First-principles data

Compound, Space group, Functional, me* [m0]
tetragonal In3I2Cl, I4/mmm, r2SCAN+rVV10, 0.43